hybrid DFT (HSE06) run on BaAg₂SiSe₂S₂ (space group Fmm2) finished: theoretical smallest direct gap = 2.19 eV, theoretical band gap in the presence of spin-orbit coupling = 1.60 eV
hybrid DFT (HSE06) run on C₁₀H₁₀Br₆N₂O₂U (space group P1̄) finished: theoretical smallest direct gap = 3.69 eV, theoretical band gap in the presence of spin-orbit coupling = 3.30 eV, theoretical spin-orbit-corrected direct band-gap energy = 3.32 eV
hybrid DFT (HSE06) run on C6H9ClN2O2 (space group C2/c) finished: theoretical smallest direct gap = 5.52 eV, theoretical band gap in the presence of spin-orbit coupling = 5.46 eV
hybrid DFT (HSE06) run on C5H6AgNO3 (space group P21/c) finished: theoretical smallest direct gap = 4.87 eV, theoretical band gap in the presence of spin-orbit coupling = 4.83 eV
hybrid DFT (HSE06) run on TbYCr₂O₈ (space group F222) (remark: 4f levels left out) finished: theoretical smallest direct gap = 2.30 eV
hybrid DFT (HSE06) run on Hf2Pd2InSb (space group I-42d) finished: theoretical smallest direct gap = 0.55 eV, theoretical band gap in the presence of spin-orbit coupling = 0.55 eV, theoretical spin-orbit-corrected direct band-gap energy = 0.55 eV
hybrid DFT (HSE06) run on ZnGa2Te3S (space group P1) finished: theoretical smallest direct gap = 2.09 eV, theoretical band gap in the presence of spin-orbit coupling = 1.68 eV, theoretical spin-orbit-corrected direct band-gap energy = 1.87 eV
hybrid DFT (HSE06) run on PrZn₂PN₄ (space group I4̄2m) (remark: 4f levels left out) finished: theoretical smallest direct gap = 3.58 eV